DFT results

Within Stillinger-Weber (force field), Cd5S2Te4Zn (space group Cm, No. 8) (ε_biax = -1.5% in the (001) plane) is found to have an E_strain of 4.078 meV atom⁻¹ and an average in-plane normal stress (+ tensile, − compressive) of -1.479 GPa.
Ga2GeMgN4 (space group Pmm2, No. 25) was studied in PET-OMAD-S (machine-learned potential), where its volume per atom equals 11.7 A^3/atom.
ordered Cd0.6Hg0.4S0.8Se0.2 (space group Imm2, No. 44) was studied in HSE06 hybrid DFT, where its calculated energy gap equals 0.00 eV.
HgSe4Te2Zn5 (space group P31m, No. 157) was studied in SevenNet-l3i5 (machine-learned potential), where its volume per atom equals 26.7 A^3/atom.
Be2S7Zn5 (space group R3m, No. 160) (ε_biax = +2% in the (0001) plane) was studied in r2SCAN meta-GGA, where its calculated Eg^dir equals 3.087 eV.
GaHgNi2 (space group P4_2/mmc, No. 131) was studied in r2SCAN meta-GGA, where its formation energy from the elements equals -0.04 eV atom⁻¹.
Y4Hf3Zr3O18 (space group Cm) was studied in MACE-MPA-0 (machine-learned potential), where its volume per atom equals 14.5 A^3/atom.
CrF6Hf (space group I4/mmm, No. 139) was studied in HSE06 hybrid DFT, where its largest atomic spin magnetic moment equals 3.121 Bohr magnetons.
Within GW (G0W0 from PBE), ordered InSe0.5S0.5 (space group P-6m2, No. 187) (ε_biax = +1% in the (0001) plane) is found to have a calculated energy gap of 0.99 eV.
Within HLE17, O6SrTeZr (space group P312, No. 149) is found to have a median of the optical transition energies of 9.512 eV.
Within DFT (PBEsol), ordered Mg0.125Cd0.5Zn0.375Te (space group P3m1, No. 156) is found to have an electron effective mass of 0.08 mₑ.
Within PBEsol+DMFT, Co2PdGeSi2 (space group P4/mmm) (at 3 GPa) is found to have a max. long-lived d moment (PM state) of 0.295 Bohr magnetons, a largest unscreened (instantaneous) d-shell local moment of 1.339 Bohr magnetons and a mass enhancement factor of 1.509.
Within vdW-DF2, NbPtS8Sn2 (space group P2/m, No. 10) (remark: doubtful: it includes the strain energy of another functional's geometry) is found to have a formation energy from the elements of -0.52 eV atom⁻¹.
Nb2W7 (space group P-3m1, No. 164) was studied in DFT (PBEsol), where its formation energy from the elements equals -0.06 eV atom⁻¹.
α-Cu4Ti (+4.5% equibiaxial strain in (001), other strain components zero) was studied in BLYP, where its density of states N(E) averaged over approximately EF ± 0.2 eV equals 0.555 states/eV per atom.
Within rSCAN, CrPt2W (space group Cmmm, No. 65) (remark: not the ground state) is found to have a formation energy from the elements of -0.18 eV atom⁻¹.
AlMnNb (space group P6_3/mmc, No. 194) (ferromagnetic configuration) was studied in HISS, where its magnetization M equals 0.96 μB/atom.
Within HSE06 hybrid DFT, F6SrV (space group R-3m, No. 166) is found to have a D_calc of 4.045 g cm⁻³, a mean nearest-neighbor separation of 1.943 angstrom, an a-axis length of 7.196 angstrom, a unit cell dimension c of 6.935 angstrom and an average of the 12 shortest interatomic distances from the Sr site of 2.738 angstrom.
CrMo8 (space group I4/mmm, No. 139) (ε_biax = +2% in the (001) plane) was studied in MGGAC, where its density of states N(E) averaged over approximately EF ± 0.2 eV equals 0.585 states/eV per atom.
Within HSE06 hybrid DFT, C14H18Br2At2N2 (space group P-1, No. 2) (under an applied pressure of 1.5 GPa) (remark: doubtful) is found to have an orientationally averaged effective hole mass (harmonic average) of 2.145 mₑ.
Ag3Nb (space group Pm-3m, No. 221) was studied in DFT (PBEsol), where its density of states N(E) averaged over approximately EF ± 0.2 eV equals 2.146 states/eV per atom and its mean magnitude of the group velocity on the Fermi surface equals 1.849 10⁵ m/s.
Within r2SCAN+SOC, Cu7Pb (space group Fm-3m, No. 225) is found to have a formation energy from the elements of 0.20 eV atom⁻¹.
S6Sn2W (space group R-3, No. 148) was studied in rVV10, where its lowest optical phonon frequency at Γ (imaginary shown as negative) equals -72.15 cm^-1.
C3H9ISn (space group P21/m) (at 1.5 GPa) was studied in rVV10, where its lowest optical phonon frequency at Γ (imaginary shown as negative) equals -118.8 cm^-1.